Computed values

Calculations on W(CH3) adsorbate on tetragonal WSi2(112) (Si termination) precovered with CH at 4.8 nm⁻² (cell cross-section 1.24 nm^2) with rev-vdW-DF2 (remark: this method missed its lab check on clean surfaces; the surface itself rearranges) yield a formation energy with W(s), CH4(g) and H2(g) as reference states of 0.87 eV and a ΔE_ads relative to the clean surface (positive = weaker adsorption) of -0.12 eV.
With HSE06, we obtain for an H interstitial near where Si3N4 meets the (1-100) face of GaN (5.8 Å into the GaN from interface 2, bonded to 1 Ga + 1 N at charge +1, bonded to 3 Ga at charge -1, Fermi level at the VBM of GaN, against H2 molecules) (remark: one site in one model; the H stays a proton, with its electrons on the stack's own atoms; not checked against measurements) a defect formation energy in charge state 0 of 2.91 eV.
Calculations on Al(acac)Cl adsorbed on Al/Cu-terminated θ-CuAl2(101) (acac: acetylacetonate) with r2SCAN+rVV10//rev-vdW-DF2 (remark: the same calculation in rev-vdW-DF2 missed its lab check) yield an energy of formation from Al(s), CH4(g), H2O(g), HCl(g) and H2(g) of 1.47 eV.
With r2SCAN+rVV10//rev-vdW-DF2, we obtain for Rh(cod) adsorbed on Rh(100) (cod: 1,5-cyclooctadiene) (remark: the same calculation in rev-vdW-DF2 missed its lab check) a formation energy with Rh(s), CH4(g) and H2(g) as reference states of 6.97 eV.
Calculations on SiH3SiHSiH3 adsorbed on Si-terminated TaSi2(10-12) precovered with 3.9 N(CH3)2 per nm² (1.53 nm² cell) with rev-vdW-DF2 (remark: this method missed its lab check on clean surfaces; the layer rearranges into a higher form than its reference, and a lower one may exist; an adsorbed state may be short-lived) yield a formation energy referenced to gas-phase SiH4 and H2 of -0.52 eV.
With rev-vdW-DF2, we obtain for SiH3SiHSiH3 adsorbed on the mixed nickel/silicon-terminated (111) face of NiSi already covered with 2.6 PF3 species per square nanometer (cell cross-section 1.16 nm^2) (remark: this method missed its lab check on clean surfaces) a formation energy referenced to gas-phase SiH4 and H2 of -0.87 eV and a ΔE_ads relative to the clean surface (positive = weaker adsorption) of 0.29 eV.
With r2SCAN, we obtain for O_i near the a-HfO2/a-InGaZn4O7 interface (1.6 Å into the amorphous HfO2 from interface 2, bonded to 1 O at charge +2, bonded to 1 Hf + 1 In + 2 Zn at charge -2, Fermi level at the VBM of amorphous InGaZn4O7, against O2 molecules) (remark: one site in one model; the defect moves or rebonds away from this site; its depth differs with its charge; not checked against measurements) a defect formation energy in charge state -1 of 2.12 eV and a defect formation energy in charge state -2 of 2.76 eV.
Calculations on CH3CCHC(CH2)O adsorbed on the Al-terminated Ni2Al3(10-11) surface with r2SCAN+rVV10//rev-vdW-DF2 (remark: the same calculation in rev-vdW-DF2 missed its lab check) yield a formation energy relative to CH4(g), H2O(g) and H2(g) of 3.78 eV.
With r2SCAN+rVV10//rev-vdW-DF2, we obtain for HCOO adsorbed on Ru(0001) precovered with 2.9 PF3 per nm² (1.02 nm² cell) (remark: the same calculation in rev-vdW-DF2 missed its lab check on clean surfaces) a formation energy relative to H2O(g), CH4(g) and H2(g) of 0.66 eV and a ΔE_ads relative to the clean surface (positive = weaker adsorption) of -0.07 eV.
Calculations on the COOH/Ir(100) adsorption system with rev-vdW-DF2 (remark: this method missed its lab check) yield a formation energy relative to H2O(g), CH4(g) and H2(g) of 0.81 eV.
With HISS, we obtain for F on O's site in amorphous In-Zn oxide (In:Zn = 1:1) (at an O site originally bonded to Zn at 1.97 Å, In at 2.17 Å, In at 2.17 Å, In at 2.22 Å, Fermi level at the conduction band minimum, against ½F2 and ½O2) (remark: a learned potential made the glass; not checked against measurements; one site in one model) a formation energy in charge state +1 of -2.03 eV.
Calculations on O_i in the interfacial region of Si2N2O on Si(001) (2.6 Å into a-Si2N2O from interface 2, 3 Si neighbours at q = 0, 3 Si neighbours at q = -2, E_F = E_VBM(Si), vs. O2 molecules) with r2SCAN (remark: one site in one model; not checked against measurements) yield a defect formation energy in charge state 0 of -2.87 eV and a defect formation energy in charge state -2 of 0.01 eV.
Calculations on H_i near the interfaces of ZrO2 with a SiO2 interlayer on Si(001) (2.7 Å into the amorphous SiO2 from interface 3, the second interface of SiO2 with ZrO2, bonded to 1 O at charge +1, bonded to 1 Si at charge -1, Fermi level at the VBM of Si, against H2 molecules) with HSE06 (remark: one site in one model; not converged with the cell's size; not checked against measurements) yield a defect formation energy in charge state -1 of 0.76 eV.
With RPBE//rev-vdW-DF2, we obtain for Al(CH3)2 adsorbed on Al/Sc-terminated Al3Sc(111) precovered with 2.5 (MeCp) per nm² (cell cross-section 2.03 nm^2) (remark: the same calculation in rev-vdW-DF2 missed its lab check on clean surfaces; the surface itself rearranges; may include a further rebuilding of the surface) a formation energy with Al(s), CH4(g) and H2(g) as reference states of 1.92 eV.
With HSE06 (relaxed in HSE06), we obtain for one added water molecule (whole or as two hydroxyls) in amorphous Ga-Zn oxide (Ga:Zn = 5:1) (at a site beside a void where it rests at charge 0 as a whole molecule, with O bonded to Ga at 2.05 Å, Fermi level at the conduction band minimum, against water vapour) (remark: a learned potential made the glass; not checked against measurements, and a related check on crystals missed; without dispersion; one site in one model; includes a lasting rearrangement of the glass) a formation energy in charge state 0 of -0.32 eV.
Calculations on Si/Ti-terminated C54-TiSi2(131) (axes a < b < c) with adsorbed cyclo[CH2CH2CH2CH2CH2CH] with optB88-vdW//rev-vdW-DF2 (remark: the same calculation in rev-vdW-DF2 missed its lab check) yield a formation energy referenced to gas-phase CH4 and H2 of 3.44 eV.
With r2SCAN, we obtain for F on O's site in amorphous Ga-Zn oxide (Ga:Zn = 1:5) (at an O site originally bonded to Ga at 1.80 Å, Ga at 1.82 Å, Zn at 1.96 Å, Fermi level at the conduction band minimum, against ½F2 and ½O2) (remark: a learned potential made the glass; not checked against measurements; one site in one model; includes a lasting rearrangement of the glass) a formation energy in charge state +1 of -1.16 eV.
Calculations on interstitial H near the interface of orthorhombic Hf0.5Zr0.5O2(100) on amorphous Al2O3 (6.4 Å into the orthorhombic Hf0.5Zr0.5O2 from interface 1, bonded to 1 O at charge +1, bonded to 1 Hf + 2 Zr at charge -1, Fermi level at the VBM of orthorhombic Hf0.5Zr0.5O2, against H2 molecules) with r2SCAN (remark: one site in one model; not checked against measurements) yield a defect formation energy in charge state +1 of -1.81 eV and a defect formation energy in charge state -1 of 4.34 eV.
With HSE06, we obtain for the N dopant at the O site of amorphous Ga-Zn-O with cation ratio Ga:Zn = 1:1 (averaged over 7 sites with the defect anion coordinated by 2 Ga and 2 Zn, E_F at the CBM, referenced to ½N2 and ½O2) (remark: a learned potential made the glass; not checked against measurements, and a related check on crystals missed) a formation energy in charge state -1 of 3.32 eV.
With HSE06, we obtain for a germanium vacancy close to the interface between SiO2 and Si0.5Ge0.5(001) strained to the Si lattice constant (9.1 Å deep on the Si0.5Ge0.5 side of interface 2, site with 2 Ge and 2 Si bonds, E_F = E_VBM(Si0.5Ge0.5), μ from Ge) (remark: one site in one model; not checked against measurements) a defect formation energy in charge state +1 of 3.80 eV, a defect formation energy in charge state 0 of 3.45 eV, a defect formation energy in charge state -3 of 5.10 eV and a defect formation energy in charge state -4 of 6.40 eV.
With HISS, we obtain for H_i in the interfacial region of HfO2 on Ge(001) (1.2 Å into the Ge from interface 2, the lower (001) face of Ge against HfO2, bonded to 1 O at charge +1, bonded to 1 O at charge -1, Fermi level at the VBM of Ge, against H2 molecules) (remark: one site in one model; includes a wider rearrangement of the stack; not checked against measurements) a defect formation energy in charge state 0 of 0.76 eV.
With r2SCAN+rVV10//rev-vdW-DF2, we obtain for atomic H adsorbed on Al-terminated Al3Ti(110) precovered with 11.4 Cl per nm² (1.4 nm² cell) (remark: the same calculation in rev-vdW-DF2 missed its lab check on clean surfaces; the surface itself rearranges; the layer rearranges into a lower form than its reference; an adsorbed state may be short-lived; the layer has a lower arrangement that the search missed; may include a further rebuilding of the surface) a formation energy relative to H2(g) of -0.37 eV and a ΔE_ads relative to the clean surface (positive = weaker adsorption) of -0.18 eV.
With r2SCAN, we obtain for a Si vacancy near the interface of Si3N4 on Si(001) (9.3 Å into the Si from interface 1, at a site bonded to 4 Si, Fermi level at the VBM of Si, against Si) (remark: one site in one model; not checked against measurements) a defect formation energy in charge state +2 of 4.09 eV and a defect formation energy in charge state +1 of 3.85 eV.
Calculations on C interstitial near the interface of SiO2 on both c-plane faces of 4H-SiC (model no. 3) (1.5 Å into the 4H-SiC from interface 1, the Si face, (0001), of 4H-SiC against SiO2, bonded to 2 C + 1 Si at charge +2, bonded to 1 C + 3 Si at charge -2, Fermi level at the VBM of 4H-SiC, against graphite) with HISS (remark: one site in one model; not checked against measurements) yield a defect formation energy in charge state +2 of 2.65 eV and a defect formation energy in charge state 0 of 4.52 eV.